DFT results

r²SCAN on r²SCAN+rVV10 geometries predicts that reacted W(CO)6 (split into C5O5W (on Co and Si) and CO (on Co)) on clean Si-Co-Si trilayer-terminated CoSi2(111) (adsorbed at an areal density of 0.91/nm²) (remark: other products may be lower) has a post-adsorption work function φ of 5.38 eV.
one-shot HSE06 on r²SCAN+rVV10 orbitals and geometries gives a free-standing (100) film of 6 cation layers cut from rutile (P42/mnm) SnO2 (2×1 cell, with 2 × (O replaced by NH) on each face per 30 Å² cell) (remark: not checked against measurements; sensitive to the arrangement of H; a one-shot gap may be too wide; the k-mesh can miss a band edge) a higher-vacuum-level-side electron affinity of 4.87 eV, an electron affinity Eea of the termination with the lower vacuum energy of 3.82 eV and a computed energy gap (counting any surface states) of 2.64 eV.
harmonic transition-state theory on r²SCAN+rVV10//rev-vdW-DF2 gives *CH2CHC + *O → *CH2CC + *OH on Ir(211) (remark: the same calculation in rev-vdW-DF2 missed its lab check on barriers) a log10 of the site-normalized forward rate constant in s⁻¹ at unit coverages, 200 °C of -4.7, a log10 of the site-normalized forward rate constant in s⁻¹ at unit coverages, 300 °C of -1.5, a log10 of the site-normalized forward rate constant in s⁻¹ at unit coverages, 400 °C of 0.7 and a common logarithm of the rate constant of the back reaction in s⁻¹ per site, at 300 °C and unit coverages of -3.3.
HSE06 + Boltzmann transport with a constant mean free path predicts that hexagonal PtLuP (P-6m2, no. 187) (at the r2SCAN equilibrium geometry) (remark: the same calculation in r2SCAN missed its lab check; the lattice has imaginary phonons at 295 K in one or more functionals) has an apparent Hall density at T = 295 K based on the magnitude of the average RH of 1.75 ×10²² cm⁻³ and a ratio of Hall mobility to mean free path (in nm) at 295 K of 2.10 cm²/(V s).
r²SCAN on r²SCAN+rVV10 geometries gives a surface Ru atom (bonded to 9 Ru, and to C of the adsorbate; level with the adsorbate-free surface's top heavy atom; one of 3 alike) beside reacted HfCp2Me2 (split into C11H13Hf (on Ru) and CH3 (on Ru)) on Ru(0001) (clean surface) (adsorbed at an areal density of 0.99/nm²) (remark: other products may be lower) a Ru Bader charge (ground state) of 0.07 e and a Bader charge on core-ionised Ru, counting the hole's positive charge of -0.21 e.
ωB97M-V//ωB97X-D3(BJ) gives the gas-phase dissociation W(CO)4(NCMe)⁺ → W(CO)4 + MeCN⁺ (NCMe: acetonitrile) (remark: not checked against measurements; far from the other functionals) a dissociation energy at 0 K of 6.60 eV.
HSE06 ΔSCF on r²SCAN geometries gives F on O's site next to Mg on Zn's site in InGaZnO4 (P2/m) (Ga and Zn ordered in rows, charge +1, on the O site with 1 Zn at 1.98 Å and 3 In at 2.15 to 2.17 Å, atom: Mg with 4 O at 1.94 to 2.10 Å and 1 F at 2.03 Å, part of the defect) (remark: such values missed their lab check, which had only other elements; the frozen core may make Mg's shifts 10 to 20% too large) a Mg 2p core-level shift with respect to Mg_Zn in the 0 charge state of 0.60 eV.
RPBE//rev-vdW-DF2 predicts that the reaction RhCl(PF3)2* → RhCl(PF3)* + PF3* on Rh(111) precovered with 3.8 NH per nm² (1.57 nm² cell) (remark: it may split as it lands) has an activation energy from the adsorbed reactant of 0.33 eV.
r²SCAN-D4//PBE0-D3(BJ) gives the gas-phase reaction Ir(Me-amd)(CO)2 + H2 → IrH(CO)2 + HMe-amd (Me-amd: N,N'-dimethylacetamidinato) (remark: not checked against measurements) a ΔH(298 K) of reaction of 173.2 kJ/mol.
r2SCAN gives an As-site vacancy (V_As) in zinc-blende gallium(III) arsenide (F-43m, no. 216) (most favourable atomic arrangement for each defect charge) a lowest diagonal component of the elastic dipole tensor in its principal axes, for charge state -1 and a Fermi level at the valence band edge (positive if it swells the crystal) of -16.2 eV, an intermediate principal value of the elastic dipole tensor (positive = expansive) for charge state -1, Fermi level at the VBM of -16.2 eV and a largest eigenvalue of the defect force-dipole tensor at charge -1, with the Fermi level at the valence band edge (positive when the defect expands the lattice) of -2.0 eV.
LAK on r²SCAN geometries predicts that a Zn atom (bonded to 4 O; 3.76 Å from the defect) (the higher in coupling of 2 such) at an O vacancy (charge 0; the missing O was bonded to 1 In, 1 Ga and 2 Zn; nearest metals Ga at 1.7 Å, Zn at 1.7 Å, Zn at 1.9 Å, In at 2.8 Å and Ga at 3.5 Å) in a-In–Ga–Zn–O with cation ratio In:Ga:Zn = 1:3:6 (remark: such values missed their lab check; a learned potential made the glass) has a zinc-67 quadrupolar coupling C_Q of 18.2 MHz.
RPBE//rev-vdW-DF2 predicts that the H-elimination step cyclo[C(CHC)CHCHCHCH]* → cyclo[C(CC)CHCHCHCH]* + H* on an Mo(110) slab (remark: not checked against measurements) has a reaction energy with each species adsorbed separately of -0.15 eV.
r²SCAN + Boltzmann transport with a constant mean free path predicts that LaZn2 (Imma) (r2SCAN structure, axes a < c < b) (remark: this method missed its lab check; the bands' parts of the mean Hall coefficient nearly cancel, so unequal scattering could change even its sign) has an ordinary RH at 295 K (H ∥ a, low-field limit, negative if electron-like) of 0.314 ×10⁻¹⁰ m³/C, an ordinary Hall effect (OHE) coefficient in a weak b-axis magnetic field at 295 K (negative for electrons) of -2.19 ×10⁻¹⁰ m³/C, a weak-field ordinary Hall constant at 295 K for a c-axis field (positive if hole-like) of 4.57 ×10⁻¹⁰ m³/C and an ordinary Hall effect (OHE) coefficient averaged over orientations at 295 K (weak field, negative for electrons) of 0.897 ×10⁻¹⁰ m³/C.
PBEsol on rescaled r²SCAN geometries gives a freestanding 0.9 nm (010) film of orthorhombic platinum silicide (Pnma, no. 62) (5 ML thick) a density of states at the Fermi level of 0.294 states/(eV atom).
B2GP-PLYP-D3(BJ)//ωB97X-D3(BJ) gives gaseous Al(O2CH)3 (name: tris(formato)aluminium) (remark: not checked against measurements; an electronic state is unsure) a vertical ionization energy of 12.18 eV.
r2SCAN gives an extra H atom in amorphous W2N (in one cell, at the highest saddle of the easiest endless path, with nearby atoms W 1.88, W 1.91, W 2.01, W 2.36 Å away) (remark: a learned potential made the glass) an imaginary vibrational frequency of H in the fixed host (lowest of three modes) of 708 cm⁻¹, a H vibrational frequency (host atoms fixed, middle of three modes) of 1157 cm⁻¹ and a wavenumber of the highest of three localised hydrogen modes in a rigid host of 1566 cm⁻¹.
transition-state theory on r²SCAN+rVV10 gives the reaction [C3H4F3S]* + MoO2Cl2 → Cl* + [C3H4F3S]MoO2Cl at a full inhibitor layer of CF3C2H4SH (bound by CF3C2H4SH + NH2* → C3H4SF3* + NH3; 3.4 per nm²), less one molecule per cell, on a-Si3N4 slab terminated by NH2 (4.3 nm⁻²) and NH (4.3 nm⁻²) (1.16 nm² slab cell, gas phase at 10 Pa) (remark: not checked against measurements; a higher saddle may lie on the way; a lower path may exist; an unconfirmed saddle; its edge-sharing tetrahedra may be unusually reactive; one patch of a glass that a learned potential made; the by-product is still bonded; the reference layer relaxed to a lower form; the slab has a lower form; with estimated vibrations) a log10(r_net / s⁻¹) per site at 250 °C, competing reactions neglected of -8.4, a log10(r_net / s⁻¹) per site at 400 °C, competing reactions neglected of -6.8 and a log10(r_net / s⁻¹) per site at 550 °C, competing reactions neglected of -5.7.
rev-vdW-DF2 predicts that SiI3CH2CHCH2 adsorbed on CoSi(100) exposing both Co and Si atoms has a zero-point energy change on adsorption (ΔZPE) of 0.01 eV, a net atoms-in-molecules (AIM) charge of the adsorbate of -0.13 e, a ΔWF on adsorption, 1.17 nm² per adsorbate of -0.69 eV and a highest-frequency harmonic mode of the adsorbate of 3068 cm⁻¹.
HSE06 ΔSCF on r²SCAN+rVV10 geometries predicts that a C atom (in CH3; bonded to 3 H, and to Si of the surface) of reacted InMe3 (split into C2H6FIn (with F from the slab, with no bond to the surface) and CH3 (on Si)) on Si(100)-(2×1) with the dangling bond of every dimer atom saturated by one F (adsorbed at an areal density of 0.85/nm²) (remark: not checked against measurements; other products may be lower) has a C 1s core-level shift relative to C bonded to 3 H and In in gas-phase InMe3 of 0.78 eV.
r2SCAN predicts that cubic aluminum (Fm-3m, no. 225) (under uniaxial tension along [111], all other stress components relaxed) has a true axial stress σt under 1% tensile strain of 1.18 GPa, a true axial stress σt under 2.5% tensile strain of 2.82 GPa, a true axial stress σt under 5% tensile strain of 5.17 GPa, a true axial stress σt under 7.5% tensile strain of 7.20 GPa, a true axial stress σt under 10% tensile strain of 8.85 GPa and a true axial stress σt under 12.5% tensile strain of 10.2 GPa.
r²SCAN-D4/SMD//B3LYP-D4 predicts that the aqueous cleavage of the Si-O bond of Si(OSi(OH)3)(OH)2-OSi(OH)3 (a cluster model of SiO2) by F⁻ (3 further explicit waters, etchant at 1 mol/L, associative path) (remark: this method missed its lab check) has a Gibbs free energy of activation ΔG‡ at 25 °C for the greatest climb from the reactants or any previously reached minimum of 56.4 kJ/mol and a base-10 logarithm of the per-bond Eyring rate in s⁻¹ at 25 °C and an etchant concentration of 1 mol L⁻¹ of 2.9.
HSE06 gives Ru on Zr's site in monoclinic ZrO2 (P21/c) (in its lowest form at each charge) (remark: the supercell may bias an open shell's anisotropy; not checked against measurements) a dΔE_f/dε for (001) in-plane biaxial strain (positive in tension), q = -1, εF = 0 at the VBM of 20 meV/% and a formation energy strain slope, uniaxial tension ∥ [100], q = -1, EF − E_VBM = 0 of -37 meV/%.
LDA gives a 3-layer stack of BN in Ab Ca Ab stacking (stacking notation starts at the bottom, capitals mark anions) (remark: not checked against measurements) a separation of the closest atomic planes of layers 1 and 2 (numbered bottom to top) of 3.224 Å and a separation of the closest atomic planes of layers 2 and 3 (numbered bottom to top) of 3.224 Å.
transition-state theory on optB88-vdW//r²SCAN+rVV10 predicts that the reaction CoCp2 → C10H9Co* + H* (by C-H scission; CoCp2 = bis(cyclopentadienyl)cobalt) on bare Co(0001) (0.84 nm² cell, gas at 10 Pa) (remark: r2SCAN+rVV10 missed its lab check on sticking probabilities; assumes that the H is carried off; crowded by its periodic images; the adsorbed molecule has a nearly broken bond; with estimated vibrations) has a log10(r_net / s⁻¹) per site at 150 °C, competing reactions neglected of 4.3, a log10(r_net / s⁻¹) per site at 250 °C, competing reactions neglected of 4.2, a log10(r_net / s⁻¹) per site at 350 °C, competing reactions neglected of 4.2 and a log10(r_net / s⁻¹) per site at 450 °C, competing reactions neglected of 4.1.
r2SCAN predicts that Ta at the Σ11 (113)[1-10] symmetric tilt grain boundary of fcc Cu (solute swapped for a Cu atom 1.2 Å from the plane of the boundary, one per 0.85 nm² of boundary area) (remark: this method missed its lab check) has an energy of the segregated solute minus that of the solute on a substitutional site in bulk Cu of -0.10 eV.
harmonic transition-state theory on rev-vdW-DF2 gives the reaction Si2H6* + Br* → SiH3SiH2* + HBr* on Si-terminated NbSi2(10-12) (remark: this method missed its lab check on barriers) a log10 of the site-normalized forward rate constant in s⁻¹ at unit coverages, 200 °C of -1.8, a log10 of the site-normalized forward rate constant in s⁻¹ at unit coverages, 300 °C of 0.9, a log10 of the site-normalized forward rate constant in s⁻¹ at unit coverages, 400 °C of 2.9 and a common logarithm of the rate constant of the back reaction in s⁻¹ per site, at 300 °C and unit coverages of 7.1.
HSE06 on r²SCAN geometries predicts that an O atom (neighbours In at 2.17 Å (which has 5 O), In at 2.18 Å (6 O), In at 2.22 Å (5 O), In at 2.29 Å (6 O); 3.82 Å from the defect) at an O vacancy holding one H (charge 0; as H on metal; the missing O was bonded to 2 In and 1 Ga; nearest metals In at 1.9 Å, In at 2.0 Å, Ga at 2.7 Å, In at 3.4 Å and In at 3.6 Å) in a-In-Ga-O (cation ratio In:Ga = 2:1) (remark: not checked against measurements; a learned potential made the glass; it may ionize in a larger cell; this form is never the stable one in HSE06) has an oxygen-17 isotropic hyperfine coupling (HFC) of -58.9 MHz, a ¹⁷O hyperfine principal value (smallest in magnitude) of -46.2 MHz, a principal ¹⁷O hyperfine coupling constant of intermediate magnitude of -46.9 MHz and a principal ¹⁷O hyperfine coupling constant of largest magnitude of -83.6 MHz.
transition-state theory on optB88-vdW//r²SCAN+rVV10 predicts that HfCl4 adsorbed on a full inhibitor layer of butyltrihydroxysilane (bound by Si(nBu)(OH)3 → SiC4H11O3* + ½ H2; 5.4 per nm²), less one molecule per cell, on bare W(110) slab (1.48 nm² slab cell, gas phase at 10 Pa) (remark: not checked against measurements; the reference layer relaxed to a lower form; with estimated vibrations) has a base-10 logarithm of the equilibrium fractional coverage of the intact adsorbate at 250 °C, without reactions of -8.2.
HSE06 on r²SCAN+rVV10 geometries gives a free-standing (110)-oriented film of polar orthorhombic HfO2 (Pmn21, 3 cation layers thick) (bare slab, Miller indices for a 3.4 × 5.1 × 3.8 Å cell) (remark: this method missed its lab check; the k-mesh can miss a band edge) an ionization energy from the bulk VBM averaged over both surfaces of 7.85 eV.
r²SCAN+rVV10 predicts that an Al atom (bonded to 3 C, and to O of the surface) of intact adsorbed AlEt3 on amorphous SiO2 with 4.1 OH groups/nm² (adsorbed at an areal density of 0.69/nm²) (remark: one small patch, and a learned potential made the glass; the surface is metastable, as it has a lower form; at best metastable, as a reacted form is lower) has a minimum Al–C bond length of 1.98 Å, a longest Al-C bond distance of 1.99 Å, an adsorbate–surface Al–O bond length of 2.01 Å and a vertical distance above the highest heavy atom of the adsorbate-free surface of 0.6 Å.
RPBE on r²SCAN geometries gives substitutional Rh on the Cu site (Rh_Cu) in tetragonal copper dialuminide (I4/mcm, no. 140) (remark: not checked against measurements) a solution energy of Rh relative to bulk Rh and bulk Cu of -1.57 eV.
HSE06 gives substitutional Si on the Te site (Si_Te) in cubic zinc telluride (each chemical potential set to the energy per atom of the pure element) (remark: not checked against measurements) a defect formation energy with EF halfway between the VBM and CBM of 3.09 eV, a most stable charge state with the Fermi level at midgap of -2 e, an E_f(q = 0, EF = E_VBM) of 3.83 eV, an E_f(q = -1, EF = E_VBM) of 4.28 eV and an E_f(q = -2, EF = E_VBM) of 5.41 eV.